1. a-InGaZnO₄ (low density, 5.53 g/cc), O atom (bonded to 2 Ga; 3.76 Å from the defect) at interstitial H (charge +1; as a hydroxyl; nearest metals In at 2.6 Å, In at 2.7 Å, Zn at 2.8 Å, Zn at 3.0 Å and In at 3.1 Å): HSE06 on r2SCAN geometries (remark: such values missed their lab check; a learned potential made the glass) oxygen-17 quadrupolar coupling C_Q 5.05 MHz